Computed values

Formula	Space group	System	Method	Result
ordered ScIn0.5Ga0.5O3	Cm, No. 8	-	GGA-PBEsol	mean electron effective mass 0.46 electron masses
Mo1 S2	-	nanosheet, uniaxially strained by +0.75% along a shortest lattice vector	REBO (force field)	energy relative to the unstrained cell 0.711 meV/atom; uniaxial stress, positive in tension 1.046 N/m